crystal, space group, system, functional, result
monoclinic Sr2PtI, "P2_1/m, monoclinic", "neutral V_I, 32 atoms per supercell", r²SCAN, average outward displacement of the defect's nearest neighbors 0.003 Å; largest atomic shift in the host crystal 0.080 Å
In4Ga3Te6Se, P-1, "neutral Se-on-In antisite (next to 1 Se and 5 Te), 28-atom cell", r²SCAN, electronic density of states near the Fermi level (within about 0.4 eV) 0.378 states/eV per atom